DFT results

GGA-PBE gives orthorhombic Li2AgSb (#63) ((001)-plane biaxial strain: +2.4%, cell clamped out of plane) (remark: without LO-TO splitting) a highest phonon wavenumber at q = 0 (without LO–TO splitting) of 318 cm⁻¹.
PET-MAD-S 1.6 (machine-learned potential) gives monoclinic ordered TiW0.5Mo0.5C2 (#12) (remark: without LO-TO splitting) a highest phonon wavenumber at q = 0 (without LO–TO splitting) of 684 cm⁻¹.
PET-OMat-S (machine-learned potential) predicts that hexagonal Hf6BSnSi (#174) (remark: without LO-TO splitting) has a highest phonon wavenumber at q = 0 (without LO–TO splitting) of 511 cm⁻¹.
MACE-MPA-0 (machine-learned potential) gives rhombohedral CdBe4S4Te (#160) (remark: without LO-TO splitting) a highest phonon wavenumber at q = 0 (without LO–TO splitting) of 588 cm⁻¹.